{"formula": "monoclinic YTaO4(001)/tetragonal LuPO4(110)", "xc": "r2SCAN+rVV10 with HSE06 band edges", "valence offset (film less substrate) [eV]": 0.735, "conduction offset (film less substrate) [eV]": -1.92}